DFT results

compound	symmetry	case	theory	remark	result
alpha-Al2O3	R-3c	interstitial O, charge +2, spin 1, about C1 symmetry, nucleus: O with 4 Al at 1.87 to 2.03 Å, 2.29 Å from the atom with the most spin	PBEsol on HSE06 geometries	a lower, rearranged state exists; the ground state is unsure	Fermi contact hyperfine coupling a_iso of ¹⁷O -4.44 MHz; ¹⁷O anisotropic HFCC A_aniso (A∥ = A_iso + 2A_aniso) -8.11 MHz; CQ(¹⁷O) 1.47 MHz; net unpaired spin inside the atomic Voronoi polyhedron 0.097 electrons
monoclinic HfO2	P21/c	pair made of a N interstitial and a N interstitial, charge +1, spin 1/2, about C1 symmetry, nucleus: O with 1 N at 1.38 Å and 3 Hf at 2.12 to 2.52 Å, 1.38 Å from the atom with the most spin	HSE06	this charge is never the stable one	Fermi contact hyperfine coupling a_iso of ¹⁷O -10.9 MHz; ¹⁷O anisotropic HFCC A_aniso (A∥ = A_iso + 2A_aniso) -21.8 MHz; CQ(¹⁷O) -12.5 MHz; quadrupolar asymmetry parameter ηQ 0.14; net unpaired spin inside the atomic Voronoi polyhedron 0.110 electrons; integrated s spin density inside the atomic PAW sphere 0.002 electrons
alpha-quartz SiO2	P3221	substitutional Al on the Si site, charge 0, spin 1/2, about C1 symmetry, nucleus: O with 2 Si at 1.60 to 1.62 Å, 2.57 Å from the atom with the most spin	r²SCAN on HSE06 geometries	HSE06, which gave the structure, may spread the hole too far; in a test radical the isotropic part was over 25% off the all-electron value	Fermi contact hyperfine coupling a_iso of ¹⁷O -6.54 MHz; ¹⁷O anisotropic HFCC A_aniso (A∥ = A_iso + 2A_aniso) -13.7 MHz